Cr on a lattice site (Cr_C) in carbon (space group Fd-3m, cubic) (neutral charge state, spin magnetic moment 2 μ_B) was studied in PBEsol (partly with r2SCAN force constants) + T-matrix (remark: not checked against measurements; leaves out scattering by the defect's spin or reorientation; from a small supercell, whose images affect the defect strongly), where its lowest resonant phonon-scattering frequency (sharp or broad, from the scattering phase shifts) equals 6.8 THz. Within r2SCAN + T-matrix, V on In's site in zinc-blende InP (space group F-43m) (neutral, 2 unpaired electrons) (remark: not checked against measurements; leaves out scattering by the defect's spin or reorientation) is found to have a lowest resonant phonon-scattering frequency (sharp or broad, from the scattering phase shifts) of 2.9 THz. Within PBEsol (partly with r2SCAN force constants) + T-matrix, substitutional Co on the Si site (Co_Si) in zincblende silicon carbide (electrically neutral, paramagnetic with 1 unpaired e⁻) (remark: not checked against measurements; leaves out scattering by the defect's spin or reorientation; rough, as its spin state depends on the k-points; rough, as an atom is too loosely held to be harmonic) is found to have a lowest resonant phonon-scattering frequency (sharp or broad, from the scattering phase shifts) of 0.22 THz. Substitutional Mo on the B site (Mo_B) in c-boron phosphide (in the q = -1 charge state) was studied in HSE06 (partly with r2SCAN force constants) + T-matrix (remark: not checked against measurements; from a small supercell, whose images affect the defect strongly), where its lowest resonant phonon-scattering frequency (sharp or broad, from the scattering phase shifts) equals 3.9 THz.